Calculated properties

## bare (100) face of TiN, reaction [C12H28NSi]* + Ru(EtCp)2 → EtCp* + [C12H28NSi]Ru(EtCp)* (Ru(EtCp)2 = bis(ethylcyclopentadienyl)ruthenium) at a full inhibitor layer of (dimethylamino)dimethyl(octyl)silane (bound by SiMe2(nOct)(NMe2) → SiC12H28N* + ½ H2; 1.1 per nm²), surface cell area 1.78 nm², p = 10 Pa
transition-state theory on optB88-vdW//r²SCAN+rVV10 results
remark: not checked against measurements; from a constrained structure, not a true saddle; its electronic state is in doubt; the final products' energy is unknown; with estimated vibrations
log10 of net reaction events per site per second at 150 °C, disregarding competing reactions: -53.0
log10 of net reaction events per site per second at 250 °C, disregarding competing reactions: -43.1
log10 of net reaction events per site per second at 350 °C, disregarding competing reactions: -36.3

## clean W(110), reaction CHO2* + H2 → HCOOH + H* at a full inhibitor layer of HCOOH (bound by HCOOH → CHO2* + ½ H2; 7.4 per nm²), lateral cell area: 1.48 nm²
r²SCAN+rVV10 results
remark: this method missed its lab check on layers' densities and losses
reaction energy from the separated reactants to the adsorbed products: 0.76 eV
reaction energy from the separated reactants to the separated products: 1.90 eV
desorption energy of the gaseous by-product: 1.13 eV

## clean Cu(111), HfCl4 adsorbed on a full inhibitor layer of isopropanol (bound by iPrOH → C3H7O* + ½ H2; 3.4 per nm²), less one molecule per cell,, surface cell area 1.48 nm², p = 10 Pa
transition-state theory on optB88-vdW//r²SCAN+rVV10 results
remark: not checked against measurements; with estimated vibrations
log₁₀ of the equilibrium fractional surface coverage of the undissociated molecule at 250 °C, reactions excluded: -5.6

## clean Pt(111), reaction [C4H9O3P]H* + Hf(NMe2)4 → [C4H9O3P]Hf(NMe2)3* + HNMe2 (Hf(NMe2)4 = tetrakis(dimethylamido)hafnium) at a full inhibitor layer of butylphosphonic acid (bound by BuPO3H2 → PC4H10O3* + ½ H2; 4.8 per nm²), surface cell area 1.67 nm², p = 10 Pa
transition-state theory on rev-vdW-DF2//r²SCAN+rVV10 results
remark: not checked against measurements; a chelated product may be lower; an upper limit; with estimated vibrations
Arrhenius activation energy for product desorption into the gas phase at 250 °C: 0.66 eV
lg(k$_{des}$/s⁻¹) for gaseous product desorption, T = 250 °C: 11.1

## Si(100)-(2×1):H with one H per dimer atom, reaction Si-H* + Ru(dmpd)2 → Si-Ru(dmpd)* + Hdmpd (with further changes of bonds; Ru(dmpd)2 = bis(2,4-dimethylpentadienyl)ruthenium), surface cell area 1.18 nm², p = 10 Pa
transition-state theory on optB88-vdW//r²SCAN+rVV10 results
remark: r2SCAN+rVV10 missed its lab check on sticking probabilities; a lower path may exist; crowded by its periodic images; other bonds change too; the saddle may be that of another motion
log10 of net reaction events per site per second at 150 °C, disregarding competing reactions: -5.3
log10 of net reaction events per site per second at 250 °C, disregarding competing reactions: -4.4
log10 of net reaction events per site per second at 350 °C, disregarding competing reactions: -3.7
log10 of net reaction events per site per second at 450 °C, disregarding competing reactions: -3.2

## wurtzite CoO(0001) with 5.7 bridging OH per nm² (a model of cobalt's native oxide), MoCl5 adsorbed on a full inhibitor layer of 3-hexyne (bound by hexyne + H* → C6H11*; 2.8 per nm²), 1.40 nm² cell
transition-state theory on rev-vdW-DF2//r²SCAN+rVV10 results
remark: not checked against measurements; the adsorbed precursor is ionized, so this holds only at about one per cell; this method nearly closes the oxide's gap; with estimated vibrations
Arrhenius desorption activation energy of the intact molecule at 400 °C: 0.89 eV
decadic logarithm of the molecular desorption rate constant in s⁻¹ at 250 °C: 7.9
decadic logarithm of the molecular desorption rate constant in s⁻¹ at 400 °C: 9.9
decadic logarithm of the molecular desorption rate constant in s⁻¹ at 550 °C: 11.1

## bare amorphous Al$_2$O$_3$ surface, tricarbonyl(trimethylenemethane)ruthenium adsorbed on a full inhibitor layer of (dimethylamino)trimethylsilane (bound by SiMe3(NMe2) → SiC4H12N* + CH3*; 0.9 per nm²), lateral cell area: 1.11 nm²
transition-state theory on ωB97M-V//r²SCAN+rVV10 results
remark: not checked against measurements; one patch of a glass that a learned potential made; with estimated vibrations
Arrhenius desorption activation energy of the intact molecule at 250 °C: 0.85 eV
decadic logarithm of the molecular desorption rate constant in s⁻¹ at 150 °C: 7.5
decadic logarithm of the molecular desorption rate constant in s⁻¹ at 250 °C: 9.4
decadic logarithm of the molecular desorption rate constant in s⁻¹ at 350 °C: 10.7

## bare Ru(0001), reaction Ru(acac)2(CO)2 → Ru(acac)2(CO)* + CO* (Ru(acac)2(CO)2 = bis(acetylacetonato)dicarbonylruthenium) at a full inhibitor layer of butanethiol (bound by BuSH → C4H9S* + ½ H2; 5.7 per nm²), less one molecule per cell,, 1.57 nm² cell, gas at 10 Pa
transition-state theory on rev-vdW-DF2//r²SCAN+rVV10 results
remark: not checked against measurements; a higher saddle may lie on the way; a product has no bond to the surface, and might desorb; from a constrained structure, not a true saddle; other bonds change too; the inhibitors move aside, over an unknown barrier; the product can fall back, so it assumes a further step that takes 1 s; with estimated vibrations
log10 of net reaction events per site per second at 150 °C, disregarding competing reactions: -38.9
log10 of net reaction events per site per second at 250 °C, disregarding competing reactions: -34.5
log10 of net reaction events per site per second at 350 °C, disregarding competing reactions: -31.5

## bare NiAl(110), reaction [C4H9S]* + Ru(EtCp)2 → EtCp* + [C4H9S]Ru(EtCp) (Ru(EtCp)2 = bis(ethylcyclopentadienyl)ruthenium) at a full inhibitor layer of butanethiol (bound by BuSH → C4H9S* + ½ H2; 6.5 per nm²), less one molecule per cell,, 0.92 nm² cell, gas at 10 Pa
transition-state theory on rev-vdW-DF2//r²SCAN+rVV10 results
remark: not checked against measurements; a lower path may exist; an inhibitor lifts off the surface, over an unknown barrier; from a constrained structure, not a true saddle; the reference layer relaxed to a lower form; with estimated vibrations
decadic logarithm of the rate coefficient in s⁻¹ for reaction out of the adsorbed state at 250 °C: -46.6

## methylated amorphous SiO$_2$ as a model for SiOCH, with 2.8 Si–CH$_3$ nm⁻² and 1.4 OH nm⁻², reaction O-H* + Co(iPr-amd)2 → O-Co(iPr-amd)* + HiPr-amd (Co(iPr-amd)2 = bis(N,N'-diisopropylacetamidinato)cobalt) at a full inhibitor layer of (dimethylamino)trimethylsilane (bound by SiMe3(NMe2) + H* → SiC3H9* + C2H7N; 0.7 per nm²), lateral cell area: 1.45 nm²
ωB97M-V//r²SCAN+rVV10 results
remark: not checked against measurements; one patch of a glass that a learned potential made; the slab may have a lower form
reaction energy from the separated reactants to the separated products: 0.28 eV

## amorphous HfO$_2$ with 6.7×10¹⁴ OH/cm², reaction O-H* + HfCp(OMe)3 → O-Hf(C5H5)(OMe)2* + MeOH (HfCp(OMe)3 = (cyclopentadienyl)trimethoxohafnium) at a full inhibitor layer of butanethiol (bound by BuSH + OH* → C4H9S* + H2O; 3.3 per nm²), lateral cell area: 1.19 nm²
optB88-vdW//r²SCAN+rVV10 results
remark: not checked against measurements; a surface atom is drawn up, over an unknown barrier; one patch of a glass that a learned potential made
reaction energy from the separated reactants to the adsorbed products: -0.17 eV
reaction energy from the separated reactants to the separated products: 0.51 eV

## model native oxide of Mo: a-MoO$_3$, 4.1 OH nm⁻², reaction [C2H5O]* + HfCl4 → Cl* + [C2H5O]HfCl3 at a full inhibitor layer of ethanol (bound by EtOH + OH* → C2H5O* + H2O; 3.4 per nm²), less one molecule per cell,, surface cell area 1.46 nm², p = 10 Pa
transition-state theory on HSE06-D3(BJ)//r²SCAN+rVV10 results
remark: not checked against measurements; no saddle was found; one patch of a glass that a learned potential made; the products lie above the transition state; with estimated vibrations
log10 of the forward turnover frequency in s⁻¹ at 250 °C, neglecting the reverse reaction: 4.1

## a-Si$_2$N$_2$O surface with 1.7 NH$_2$ nm⁻², 3.4 OH nm⁻² and 3.4 NH nm⁻², reaction O-H* + Ru(dmbd)(CO)3 → O-Ru(CO)3(dmbd·H)* (Ru(dmbd)(CO)3 = tricarbonyl(2,3-dimethylbutadiene)ruthenium), surface cell area 1.18 nm², p = 10 Pa
transition-state theory on r²SCAN+rVV10 results
remark: this method missed its lab check on sticking probabilities; its edge-sharing tetrahedra may be unusually reactive; one patch of a glass that a learned potential made; the product can fall back, so it assumes a further step that takes 1 s; the slab has a lower form; with estimated vibrations
log10 of net reaction events per site per second at 150 °C, disregarding competing reactions: -18.5
log10 of net reaction events per site per second at 250 °C, disregarding competing reactions: -15.3
log10 of net reaction events per site per second at 350 °C, disregarding competing reactions: -13.1
log10 of net reaction events per site per second at 450 °C, disregarding competing reactions: -12.4

## bare Mo(110), reaction Si(NCO)4 → Si(NCO)3* + NCO* at a full inhibitor layer of butanethiol (bound by BuSH → C4H9S* + ½ H2; 5.9 per nm²), less one molecule per cell,, 1.54 nm² cell
rev-vdW-DF2//r²SCAN+rVV10 results
remark: not checked against measurements; the inhibitors move aside, over an unknown barrier
reaction energy from the separated reactants to the adsorbed products: -0.70 eV

## NH$_2$/NH-terminated amorphous Si$_3$N$_4$ (4.3 NH$_2$/nm², 4.3 NH/nm²), reaction N-H* + Ru(tmm)(CO)3 → N-Ru(CO)3(tmm·H)* (Ru(tmm)(CO)3 = tricarbonyl(trimethylenemethane)ruthenium) at a full inhibitor layer of pinacolborane (bound by HBpin + H* → BC6H12O2* + H2; 1.7 per nm²), lateral cell area: 1.16 nm²
ωB97M-V//r²SCAN+rVV10 results
remark: not checked against measurements; its edge-sharing tetrahedra may be unusually reactive; one patch of a glass that a learned potential made; the slab has a lower form
transition-state energy referenced to the reactants at infinite separation: 0.83 eV
transition-state energy relative to the adsorbed state: 1.48 eV
inhibitor-induced shift in transition-state energy (inhibited minus uninhibited surface, each at its best site): 0.28 eV
reaction energy from the separated reactants to the adsorbed products: 0.13 eV

## bare c-TaN(100) (distorted), HfCl4 adsorbed on a full inhibitor layer of 3-hexyne (bound by hexyne → C6H9* + ½ H2; 3.2 per nm²), lateral cell area: 1.54 nm²
transition-state theory on rev-vdW-DF2//r²SCAN+rVV10 results
remark: not checked against measurements; its electronic state is in doubt; the ideal slab's distortion is peculiar to this cell; with estimated vibrations
decadic logarithm of the molecular desorption rate constant in s⁻¹ at 150 °C: 12.8

## H/Si$_{0.5}$Ge$_{0.5}$(100)-(2×1) (two H per dimer, one on each atom), RuO4 adsorbed, lateral cell area: 1.22 nm²
r²SCAN+rVV10 results
remark: a lower, reacted state exists; one random arrangement of the alloy
adsorption-induced dipole moment per cell, positive if its positive end points away from the surface: -0.37 e Å
ZPVE contribution to the adsorption energy: 0.00 eV
entropy of adsorption in the harmonic approximation at 250 °C and 1 bar: -135 J/(mol K)